Crystal & Symmetry & Theory & Elastic shear modulus [GPa] & E [GPa] & Poisson ratio (ν) & Mass density [g/cc] & Incompressibility K [GPa] & Universal elastic anisotropy index & lab value \\
\hline
CaO$_{9}$V$_{4}$ & P4/n & r2SCAN+U & 46.7 & 113 & 0.21 & 3.73 & 50.7 & 2.0 & - \\
CuGaNiTi & F$\bar{4}$3m & r²SCAN & 56.8 & 153 & 0.35 & 7.79 & 169 & 3.9 & - \\
Al$_{6}$ScTi & P4/mmm & r²SCAN & 77.5 & 186 & 0.20 & 3.25 & 104 & 0.01 & - \\
Au$_{3}$La$_{4}$Pt & Pmm2 & r²SCAN & 17.0 & 47.3 & 0.39 & 10.3 & 74.1 & 1.1 & - \\
Ca$_{3}$MgS$_{4}$ & P4/mmm & r²SCAN & 44.7 & 109 & 0.22 & 2.59 & 64.1 & 0.15 & - \\
F$_{10}$Mn$_{4}$Zn & R$\bar{3}$m & r2SCAN+U & 33.5 & 92.0 & 0.37 & 4.66 & 119 & 4.3 & - \\
N$_{3}$SZr$_{4}$ & P6$_{3}$/mmc & r²SCAN & 131 & 329 & 0.25 & 6.79 & 219 & 0.14 & - \\
palladium selenite (PdSeO$_{3}$) & C2/m & r2SCAN+rVV10 & 18.6 & 47.7 & 0.29 & 5.34 & 31.6 & 4.6 & - \\
Nb3Pt4Ga2 & C2/m & r²SCAN & 84.7 & 226 & 0.33 & 14.1 & 227 & 0.53 & - \\
Sr2Ga3 & Cmcm & r²SCAN & 27.7 & 67.3 & 0.22 & 4.58 & 39.1 & 0.15 & - \\
promethium oxide (Pm$_{2}$O$_{3}$) & P$\bar{3}$m1 & r²SCAN & 49.2 & 132 & 0.34 & 7.45 & 134 & 3.4 & density = 7.49 g/cm³ (A-form (hexagonal)) \\
O$_{6}$Sr$_{2}$TiW & P$\bar{1}$ & r2SCAN+U & 48.4 & 133 & 0.38 & 6.73 & 181 & 7.3 & - \\
Au$_{3}$Lu & Pmmn & r²SCAN & 35.4 & 97.0 & 0.37 & 16.7 & 123 & 0.51 & - \\
Al$_{5}$Ba$_{2}$Ca$_{3}$Si$_{5}$ & P$\bar{6}$m2 & r²SCAN & 41.6 & 100 & 0.20 & 3.05 & 51.7 & 0.36 & - \\
PS$_{3}$Te & P2$_{1}$/c & r2SCAN+rVV10 & 7.5 & 19.0 & 0.26 & 3.19 & 11.5 & 6.2 & - \\
Pd$_{2}$Sr$_{2}$Zn$_{15}$ & R$\bar{3}$m & r²SCAN & 39.7 & 102 & 0.28 & 7.27 & 78.1 & 0.22 & - \\
Ba$_{3}$NdO$_{9}$Ru$_{2}$ & P6$_{3}$/m & r²SCAN & 45.0 & 120 & 0.34 & 6.55 & 123 & 0.20 & - \\
AuHRb$_{2}$ & Cmcm & r2SCAN+rVV10 & 8.0 & 20.5 & 0.27 & 4.81 & 15.0 & 0.43 & - \\
SSb & P$\bar{3}$m1 & r2SCAN+rVV10 & 18.8 & 47.6 & 0.27 & 4.95 & 26.5 & 2.8 & - \\
AuCuLa & P$\bar{6}$m2 & r²SCAN & 19.1 & 53.3 & 0.39 & 9.79 & 77.8 & 0.57 & - \\
Ba$_{2}$NNiPd & P4/mmm & r²SCAN & 29.3 & 76.5 & 0.30 & 6.56 & 62.7 & 2.2 & - \\
As$_{2}$Ba$_{3}$O & Pbam & r2SCAN+rVV10 & 23.6 & 59.3 & 0.26 & 5.59 & 39.1 & 0.37 & - \\
GeO$_{6}$SrTe & P312 & r²SCAN & 56.2 & 144 & 0.28 & 5.24 & 102 & 1.2 & - \\
CoGaNd & Pnma & r²SCAN & 44.2 & 110 & 0.24 & 7.77 & 70.7 & 0.19 & - \\